Simulation summary

## Sn3La5I (space group P63/mcm)
r2SCAN results
formation energy from the elements: -1.02 eV per atom

## copper zinc silicon selenide (space group Pmn21)
r²SCAN shifted to the HSE06 gap results
long-wavelength refractive index: 2.69
high-frequency relative permittivity: 7.26
589 nm refractive index: 2.97
zero-frequency electronic birefringence Δn(0): 0.084
Δn at 589 nm: 0.198
direct absorption onset at α = 1 μm⁻¹: 1.90 eV

## Bi4GeTe7 (space group P-3m1)
r²SCAN+rVV10 results
electric field gradient V_zz at Ge: 0.45 ×10²¹ V/m²
Ge-site field-gradient asymmetry parameter: 0.00
absolute value of eQV_zz/h at the germanium nucleus: 2.15 MHz
highest zero-field quadrupole resonance frequency of the Ge nuclei: 0.358 MHz

## Cs2BaPb2S4 (space group C2/m)
r²SCAN+rVV10 results
lead 6p occupation number per atom: 1.9
sulfur 3p occupation number per atom: 5.0
band center ε_3p − E_VBM of occupied S states: -1.57 eV

## Tl5SbSe4 (space group C2/m)
r²SCAN+rVV10 results
volume: 30.1 Å3/atom

## ZnIrZr6 (space group R-3)
r2SCAN results
electronic DOS at the Fermi energy: 1.06 per eV per atom

## RhPt (space group Pmmn)
r2SCAN results
formation energy from the elements: -0.02 eV per atom

## Ca2Rb3Cl7 (space group I4/mmm)
r²SCAN+rVV10 results
density of states effective mass for electrons: 0.46 m0
effective density of states in the conduction band at 300 K: 7.7e+18 cm^-3
spacing of the two lowest CBs: 0.35 eV
effective mass of a hole (m*_h): 4.6 m0
hole density-of-states effective mass: 5.9 m0
effective density of states in the valence band at 300 K: 3.6e+20 cm^-3

## IrSbTe (space group P213)
r2SCAN results
modulus of rigidity: 88.6 GPa
Young modulus: 218 GPa
Poisson's ratio: 0.23
calculated density: 10.9 g/cm³
B: 133 GPa
universal elastic anisotropy index: 0.14
experimental value: density 11.2 g/cm³ (pyrite type, 298 K, ordered, X-ray density)

## Tl2GeSe3 (space group P-1)
r²SCAN+rVV10 results
elastic tensor component C11: 46.5 GPa
elastic tensor component C12: 9.0 GPa
elastic tensor component C13: 11.5 GPa
elastic tensor component C22: 37.6 GPa
elastic tensor component C23: 16.0 GPa
elastic tensor component C33: 46.5 GPa

## CuCs2Cl3 (space group C2/c)
r²SCAN+rVV10 results
effective hole mass m_h parallel to [101]: 7.6 m0
m*_h,b: 24 m0

## GaNiLa2Se5 (space group Cmc21)
r2SCAN results
band center ε_4s − E_VBM of occupied Ga states: -7.68 eV
gallium 4p occupation number per atom: 1.7
selenium 4p occupation number per atom: 4.6
band center ε_4p − E_VBM of occupied Se states: -2.96 eV